Simulation summary

Q: What does HSE06 on r2SCAN geometries give for a Ga atom (bonded to 4 O; 3.17 Å from the defect) at an O vacancy (charge +2; the missing O was bonded to 2 Ga and 1 Zn; nearest metals Ga at 2.0 Å, Zn at 2.1 Å, Zn at 2.7 Å, Ga at 3.2 Å and Ga at 3.2 Å) in a-In–Ga–Zn–O with cation ratio In:Ga:Zn = 2:3:1 (remark: such values missed their lab check; a learned potential made the glass; includes a lasting rearrangement of the glass)?
A: The ⁷¹Ga C_Q is 17.2 MHz.

Q: What does r²SCAN give for a Ga atom (bonded to 5 O; 3.55 Å from the defect) at an O vacancy (charge 0; the missing O was bonded to 1 In and 2 Ga; nearest metals Ga at 1.5 Å, Ga at 1.7 Å, In at 2.2 Å, Ga at 3.5 Å and Ga at 3.6 Å) in amorphous indium gallium oxide with an atomic In:Ga ratio of 1:5 (remark: such values missed their lab check; a learned potential made the glass)?
A: The ⁷¹Ga C_Q is 15.6 MHz and the electric field gradient asymmetry parameter is 0.51.

Q: What does r²SCAN give for a Ga atom (neighbours O at 1.81, 1.83 and 1.83 Å; H at 1.62 Å; nearest metal Ga at 2.93 Å; 1.62 Å from the defect) at an O vacancy holding one H (charge +1; as H on metal; the missing O was bonded to 3 Ga; nearest metals Ga at 1.6 Å, Ga at 1.9 Å, Ga at 2.3 Å, Ga at 3.2 Å and Ga at 3.6 Å) in amorphous Ga-Zn oxide (Ga:Zn = 5:1) (remark: such values missed their lab check; a learned potential made the glass; includes a lasting rearrangement of the glass)?
A: The ⁷¹Ga C_Q is -15.6 MHz and the electric field gradient asymmetry parameter is 0.82.

Task: estimate the r²SCAN result for a Ga atom (bonded to 4 O and 1 H; to 5 O without the defect; 1.73 Å from the defect) at an O vacancy holding one H (charge -1; as H on metal; the missing O was bonded to 1 Ga and 3 Zn; nearest metals Zn at 1.7 Å, Ga at 1.7 Å, Zn at 1.8 Å, Zn at 2.1 Å and Zn at 3.7 Å) in amorphous gallium zinc oxide with an atomic Ga:Zn ratio of 1:1 (remark: such values missed their lab check; a learned potential made the glass; it may ionize in a larger cell; metals trap two of the electrons).
Answer: ⁷¹Ga C_Q 10.5 MHz and electric field gradient asymmetry parameter 0.52

Task: estimate the LAK on r2SCAN geometries result for a Ga atom (neighbours O at 1.91, 1.91, 1.99, 2.06 and 2.12 Å; H at 1.88 Å; nearest metal Zn at 2.86 Å; 1.88 Å from the defect) at interstitial H (charge -1; as H on metal; nearest metals In at 1.9 Å, Ga at 1.9 Å, Zn at 2.0 Å, Ga at 3.1 Å and Ga at 3.3 Å) in amorphous In-Ga-Zn oxide (In:Ga:Zn = 1:3:2) (remark: such values missed their lab check; a learned potential made the glass; usually not the lowest form at this charge; the sign means little, as η is near 1).
Answer: ⁷¹Ga C_Q 16.0 MHz and electric field gradient asymmetry parameter 0.94

Task: estimate the r²SCAN result for a Ga atom (bonded to 5 O; 3.44 Å from the defect) at an O vacancy (charge +2; the missing O was bonded to 1 In and 2 Ga; nearest metals Ga at 2.6 Å, In at 2.6 Å, Ga at 2.8 Å, Ga at 3.0 Å and Ga at 3.2 Å) in amorphous In-Ga-Zn oxide (In:Ga:Zn = 1:4:1) (remark: such values missed their lab check; a learned potential made the glass; the sign means little, as η is near 1).
Answer: ⁷¹Ga C_Q -15.3 MHz and electric field gradient asymmetry parameter 0.98

Q: What does r²SCAN give for a Ga atom (bonded to 4 O at 1.80 to 1.86 Å) in amorphous gallium zinc oxide with an atomic Ga:Zn ratio of 1:2 (sample 7, generated by quenching, no defect introduced) (remark: such values missed their lab check; a learned potential made the glass)?
A: The ⁷¹Ga C_Q is 14.0 MHz and the electric field gradient asymmetry parameter is 0.12.

Q: What does LAK on r2SCAN geometries give for a Ga atom (bonded to 4 O; 2.42 Å from the defect) at interstitial H (charge -1; as a hydroxyl; nearest metals Ga at 2.4 Å, Ga at 2.4 Å, Zn at 2.6 Å, Ga at 3.2 Å and Ga at 3.3 Å) in non-crystalline InGaZnO$_4$ formed by cooling at 3 kelvin per picosecond (remark: such values missed their lab check; a learned potential made the glass; it may ionize in a larger cell; metals trap two of the electrons, and in HSE06 such forms are almost never as stable as charge +1; the sign means little, as η is near 1)?
A: The ⁷¹Ga C_Q is 15.9 MHz.

Q: What does LAK on r2SCAN geometries give for a Ga atom (bonded to 4 O; 3.74 Å from the defect) at an O vacancy (charge 0; the missing O was bonded to 3 Ga; nearest metals Ga at 1.6 Å, Ga at 1.6 Å, Ga at 2.7 Å, Ga at 3.1 Å and Ga at 3.6 Å) in non-crystalline Ga$_2$O$_3$ (remark: such values missed their lab check; a learned potential made the glass)?
A: The ⁷¹Ga C_Q is -10.1 MHz.

Task: estimate the r²SCAN result for a Ga atom (bonded to 4 O at 1.87 to 1.90 Å) in a-In–Ga–Zn–O with cation ratio In:Ga:Zn = 2:1:1 (sample 8, generated by quenching, no defect introduced) (remark: such values missed their lab check; a learned potential made the glass).
Answer: ⁷¹Ga C_Q -13.2 MHz and electric field gradient asymmetry parameter 0.77

Q: What does HSE06 on r2SCAN geometries give for a Ga atom (bonded to 4 O; 3.67 Å from the defect) at an O vacancy holding one H (charge -1; as H on metal; the missing O was bonded to 1 In, 1 Ga and 1 Zn; nearest metals Ga at 1.6 Å, Zn at 1.7 Å, In at 2.5 Å, Zn at 3.2 Å and Ga at 3.2 Å) in amorphous In-Ga-Zn oxide (In:Ga:Zn = 1:2:1) (remark: such values missed their lab check; a learned potential made the glass; metals trap two of the electrons, and in HSE06 such forms are almost never as stable as charge +1)?
A: The ⁷¹Ga C_Q is -22.4 MHz.

Task: estimate the HSE06 on r2SCAN geometries result for a Ga atom (bonded to 5 O at 1.82 to 2.25 Å) in a-In–Ga–Zn–O with cation ratio In:Ga:Zn = 5:1:3 (sample 6, generated by quenching, no defect introduced) (remark: such values missed their lab check; a learned potential made the glass; the sign means little, as η is near 1).
Answer: ⁷¹Ga C_Q -19.4 MHz